DFT results

[DD-PBE0 on HSE06 geometries] wurtzite zinc oxide, N on the O site next to Ag on the Zn site, charge 0, spin 1, about C1 symmetry, nucleus: Zn with 3 O at 1.95 to 1.98 Å and 1 N at 1.97 Å, 1.97 Å from the atom with the most spin (remark: the ground state is unsure): zinc-67 nuclear quadrupole coupling constant (NQCC) = 5.63 MHz, Voronoi spin population of the atom = 0.024 electrons
[PBEsol on HSE06 geometries] α-Al2O3 (R-3c), Y on Al's site next to Zn on Al's site, charge +1, spin 1, about C1 symmetry, nucleus: Zn with 4 O at 1.87 to 2.05 Å, part of the defect, 2.51 Å from the atom with the most spin: zinc-67 nuclear quadrupole coupling constant (NQCC) = 31.6 MHz, Voronoi spin population of the atom = 0.057 electrons
[r2SCAN on HSE06 geometries] β-gallium oxide, Zn on the Ga site next to S on the O site, charge 0, spin 1/2, on the Ga site with 4 O at a mean 1.84 Å and the O site with 3 Ga at a mean 1.91 Å, about Cs symmetry, nucleus: Zn with 3 O at 1.87 to 1.89 Å and 1 S at 2.31 Å, part of the defect, 2.31 Å from the atom with the most spin (remark: this charge is never the stable one): zinc-67 nuclear quadrupole coupling constant (NQCC) = 42.9 MHz, Voronoi spin population of the atom = 0.027 electrons
[PBEsol on HSE06 geometries] InGaZnO4 (P2/m), Sn on Ga's site next to Zn on Ga's site, Ga and Zn ordered in rows, charge +1, spin 1/2, about C1 symmetry, nucleus: Zn with 4 O at 1.95 to 2.11 Å, part of the defect, 2.11 Å from the atom with the most spin: zinc-67 nuclear quadrupole coupling constant (NQCC) = 16.8 MHz, Voronoi spin population of the atom = 0.003 electrons